DFT results

HSE run on 4H-SiC (P63mc), P on Si's site next to vanadium (V, which isn't a vacancy) on Si's site, in its lowest form at each charge (remark: the pair may not be bound; not checked against measurements) finished: minimum eigenvalue of the elastic dipole tensor P(q = +2), electron chemical potential at the VBM (positive for a defect that expands the host) = -9.5 eV, elastic dipole tensor, middle principal component, q = +2, E_F at VBM, positive if the defect expands the lattice = 2.1 eV, most positive principal value of the elastic dipole tensor for charge state +2, Fermi level pinned at the VBM (positive for an expansive defect) = 4.9 eV
HSE run on hexagonal La2O3 (P-3m1), nitrogen-for-oxygen substitution next to a nitrogen-for-oxygen substitution (N_O–N_O), charge +2, spin 1, on the O site with 6 La at a mean 2.73 Å and the O site with 4 La at a mean 2.39 Å, about Cs symmetry, nucleus: La with 5 O at 2.28 to 2.66 Å and 2 N at 2.47 to 3.04 Å, 3.04 Å from the atom with the most spin, mean of 2 alike (remark: the isotropic part lacks core polarization) finished: principal ¹³⁹La hyperfine coupling of smallest magnitude = 25.1 MHz, ¹³⁹La A-tensor principal component (intermediate in magnitude) = 28.0 MHz, lanthanum-139 principal hyperfine constant A_zz (largest in magnitude) = 50.1 MHz
r2SCAN+rVV10 on r2SCAN geometries run on an extra Rh atom in hydrogenated amorphous silicon nitride (SiN:H) with 20% H, charge +1, mean over cells (remark: not checked against measurements; the glass is a bond-switching model; a saddle is unconfirmed; a lower path may be missing) finished: E_m for migration 10 Å away from the lowest-energy site = 2.82 eV
optB86b-vdW on r2SCAN geometries run on RhAl (Pm-3m), solute Pt atoms, rich limits from the elemental reference phases or the onset of spontaneous vacancy formation, neglecting secondary compound phases (remark: the same calculation in r2SCAN missed its lab check; this route is in doubt) finished: Rh-rich equilibrium activation enthalpy of diffusion via V_Rh, with its most stable site as the zero of energy = 5.21 eV, Rh-rich equilibrium activation enthalpy of diffusion via V_Al, with its most stable site as the zero of energy = 2.48 eV, Al-rich equilibrium activation enthalpy of diffusion via V_Rh, with its most stable site as the zero of energy = 3.17 eV, Al-rich equilibrium activation enthalpy of diffusion via V_Al, with its most stable site as the zero of energy = 7.37 eV
HSE run on tetragonal SrTiO3 (I4/mcm), zinc-for-titanium substitution (Zn_Ti), net magnetization 1 μB (q = -1), 0 μB (q = -2) (remark: one charge is never the lowest (negative U); depends on the cell's size; may include a distortion of the host itself; from an extrapolated curve; such values missed their lab check) finished: Franck–Condon energy E_FC in final charge state -1, from the ground-state geometry of initial charge state -2 = 1.14 eV, Huang–Rhys factor S for relaxation in charge state -1 from the geometry of charge state -2 = 34
r2SCAN ΔSCF on r2SCAN+rVV10 geometries run on bare α-Al2O3 (0001) substrate, C atom (in C2H6ClSi; bonded to 3 H and Si; C-Si 1.88 Å) of reacted SiMe2Cl2 (split into C2H6ClSi (on O) and Cl (on Al)), surface coverage 0.73 nm⁻² (remark: its lab check passed, but had no case like this; other products may be lower) finished: E_B(C 1s) (adsorbate-free surface E_vac = 0, calibrated to one experimental line) = 289.54 eV
harmonic transition-state theory on r2SCAN+rVV10//rev-vdW-DF2 run on reaction MoI4* → MoI3* + I* on Si-terminated Mo3Si(110) precovered with 7.4 CH3 per nm², supercell area of 1.35 nm² (remark: the same calculation in rev-vdW-DF2 missed its lab check on clean surfaces' barriers; the layer has a lower arrangement that the search missed; the layer rearranges into a higher form than its reference, and a lower one may exist; only an estimate, as no saddle converged; may be too fast, as any rise to the separated fragments isn't counted) finished: log₁₀ of the forward rate constant k_f (s⁻¹) at 200 °C = 8.3, log₁₀ of the forward rate constant k_f (s⁻¹) at 300 °C = 9.0, log₁₀ of the forward rate constant k_f (s⁻¹) at 400 °C = 9.4
ωB97M-V with measured sublimation enthalpies and rev-vdW-DF2's formation energy of the solid run on the reaction Co(iPr-amd)2(g) + 2/3 Si3H8(g) → CoSi2(s) + 2 HiPr-amd(g) + 5/3 H2(g), HiPr-amd: N,N'-diisopropylacetamidine, iPr-amd: N,N'-diisopropylacetamidinate (remark: this method missed its lab check) finished: ΔH_rxn(298 K) = -3.17 eV
r²SCAN run on quartz (SiO2) (P3221), boron-for-silicon substitution next to a tin-for-silicon substitution (B_Si–Sn_Si), global-minimum configuration found for each charge state (remark: the supercell may bias an open shell's anisotropy; not checked against measurements) finished: lowest eigenvalue of the elastic dipole tensor in charge state 0 (positive for lattice expansion) = -4.1 eV, middle principal value of the elastic dipole tensor P_ij at q = 0 (positive = expands the crystal) = 1.5 eV, elastic dipole tensor, max. principal value (q = 0, > 0 for expansion) = 3.1 eV
RPBE//rev-vdW-DF2 run on reaction Cu(P(CH3)3)(Cp)* → Cu(cyclo[CCHCHCHCH])(P(CH3)3)* + H* on Al-terminated θ-CuAl2(001) precovered with 21.9 Cu per nm², supercell area of 1.83 nm² (remark: the layer has a lower arrangement that the search missed; the surface itself rearranges; the layer is metastable) finished: E_TS relative to the gas-phase reactant = 0.74 eV, coverage-induced shift of the transition-state energy from its clean-surface value, both relative to the gas phase = 0.22 eV
HSE06-D3(BJ)//r2SCAN+rVV10 run on FeCl2(10-14), reaction Fe(hfac)2* → Fe vacancy + Fe(hfac)2(g) at a top Fe atom (originally bonded to 5 Cl), 1.50 nm² supercell (remark: not checked against measurements; includes a rearrangement of the surface; the vacancy's form may be peculiar to r2SCAN+rVV10) finished: energy to desorb the etch product = 2.17 eV
LAK on r2SCAN geometries run on amorphous Ga-Zn-O with Ga:Zn = 2:1, O atom (bonded to 2 Ga and 1 Zn; 3.36 Å from the defect) (the lower in coupling of 2 such) at an O vacancy with two H 3.4 and 5.8 Å away (charge +2; as one H on metal and a hydroxyl; the missing O was bonded to 2 Ga and 1 Zn; the metals nearest to the vacant site are Ga at 1.7 Å, Ga at 2.0 Å, Zn at 2.2 Å, Ga at 3.3 Å and Zn at 3.4 Å) (remark: such values missed their lab check; a learned potential made the glass; includes a lasting rearrangement of the glass) finished: C_Q (e²qQ/h) of ¹⁷O = 4.10 MHz
PBEsol on HSE06 geometries run on zinc blende BN, boron antisite on the nitrogen site (B_N), charge 0, spin 1, about Cs symmetry, nucleus: B with 3 N at 1.53 to 1.57 Å and 1 B at 1.66 Å, 1.66 Å from the atom with the most spin (remark: the ground state is unsure) finished: isotropic ¹¹B hyperfine coupling constant = 22.5 MHz, A_dip(¹¹B) (A∥ = A_iso + 2A_dip) = 7.57 MHz, C_Q(¹¹B) = -1.08 MHz, atomic spin population (Voronoi partitioning) = 0.136 electrons
HSE06 on r2SCAN geometries run on P63mc phase of ZnO incorporating 2.6×10²¹ Tl atoms per cm³ in place of 6.25% of its Zn atoms, periodically repeated neutral dopants, lattice constants fixed at the undoped r2SCAN values, no SOC (remark: not checked against measurements; unreliable, as the coarse k-mesh may polarize the carriers falsely; its carriers are neither clearly free nor bound) finished: total magnetic moment per dopant = 0.78 Bohr magnetons, local magnetization on Tl = 0.20 Bohr magnetons, magnetization on the sites adjacent to Tl = 0.38 Bohr magnetons
r2SCAN+rVV10 run on Sn(NMe2)4 adsorbed on hydroxylated β-Ga2O3(010), with 5.8 terminal OH and 5.8 bridging OH per nm², associative (non-dissociative) adsorption at 0.73 nm⁻² finished: min. d(N–Ga), adsorbate N to surface Ga = 2.23 Å, min. d(Sn–O), adsorbate Sn to surface O = 2.21 Å, O-H(surf)···N hydrogen bond length (shortest, H···N) = 1.68 Å, largest change in Sn-N bond length on adsorption = 0.139 Å, largest change in C-N bond length on adsorption = 0.027 Å, largest change in C-H bond length on adsorption = -0.010 Å
r2SCAN+rVV10 run on Si(100)-(2×1), with one H on each dimer atom, etch step (*Si)2(*SiH)SiCl + Cl(g) → (*Si)(*SiH)SiCl2 + *Si• (Cl• breaking the Si-Si back bond), 1.18 nm² cell (remark: without the halogen atom's spin-orbit coupling) finished: ZPE(product) − ZPE(separated reactants) = 0.02 eV
HSE run on rutile TiO2 (P42/mnm), Mg on Ti's site next to interstitial H, charge 0, spin 1/2, about C1 symmetry, nucleus: Ti with 6 O at 1.84 to 2.09 Å, 2.09 Å from the atom with the most spin (remark: this charge is never the stable one) finished: local p-channel spin population (PAW-sphere projection) = -0.003 electrons, integrated d spin density inside the atomic PAW sphere = -0.017 electrons
r2SCAN with HSE06 band edges run on InAlP2 (P-4m2), S on P's site (remark: a charge may not be stable; a further charge may be stable; this method missed its lab check) finished: most positive stable charge state = 1 e, minimum stable charge state = -1 e
r2SCAN+rVV10 run on bare Mo(110), surface Mo atom (bonded to 10 Mo, and to Hf of the adsorbate; 0.1 Å below the adsorbate-free surface's top heavy atom) beside intact adsorbed Hf(OiPr)4, coverage 0.65 per nm² finished: Mo-Mo bond length (min) = 2.62 Å, largest bonded Mo–Mo distance = 3.28 Å, length of the Mo-Hf bond to the adsorbed species = 2.83 Å
optB88-vdW//rev-vdW-DF2 run on reaction Ni(EtCp)2* → Ni(EtCp)* + (EtCp)* on Ni/Si-terminated NiSi(111) precovered with 1.3 (EtCp) per nm², supercell area of 1.54 nm² (remark: the same calculation in rev-vdW-DF2 missed its lab check on clean surfaces' barriers; DFT didn't follow the whole path; the clean surface's cell may differ in width; the clean surface's value is doubtful) finished: coverage-induced shift of the transition-state energy from its clean-surface value, both relative to the gas phase = 0.51 eV
TASK on r2SCAN geometries run on carbon-doped AlP (F-43m) with a dopant concentration of 3.8×10²⁰ atoms/cm³ (1.56% of the phosphorus replaced), periodically repeated neutral dopants, lattice constants fixed at the undoped r2SCAN values, no SOC (remark: not checked against measurements) finished: Fermi-surface band velocity as a fraction of the undoped band's, corrected for folding by the dopant superlattice = 0.98, fraction of spectral weight remaining in the unfolded band at the Fermi surface (FS) = 98 %, proportion of the band's wavefunction weight on C sites at E = E_F = 1.6 %, band weight on replaced host atom (undoped, at FS) = 1.3 %
rev-vdW-DF2 run on S in-diffusion at the Si-terminated (011) surface of MnP-type RhSi, b < a < c, 1.3 × 10¹⁴ cm⁻² S, initial state the most stable surface site, final state the most stable site up to 2.15 Å deep (remark: not checked against measurements; the saddle leads to a state with a displaced host atom) finished: overall classical barrier height (ZPE excluded) = 3.85 eV
r2SCAN+rVV10 run on InGaZnO4 in the amorphous state, reaction Zn-O + NH3 → Zn-NH2 + H-O of one molecule with one Zn-O bond, typical site, 1.97 Å Zn–O bond between the attacked Zn (bonded to 5 O) and the leaving O (bonded to 1 Ga, 1 Zn and 1 In, at 99° and 126° to the bond) (remark: barely checked against measurements; a learned potential made the glass; other bonds change too; probably about 0.2 eV too low, to judge by coupled cluster on molecules; the search is unsure in glasses with a metal; the attacked bond doesn't fully break) finished: transition state energy E_TS (referenced to the free gas and pristine glass) = 2.01 eV
HSE run on Al2SbAs (P-4m2), palladium-for-aluminum substitution (Pd_Al), ordered alloy (remark: spin-orbit coupling matters here, and is left out; less sure for a partly filled d or f shell; a charge may not be stable) finished: ε(1−/2−) − E_v = 1.30 eV, E_c − ε(1−/2−) = 0.05 eV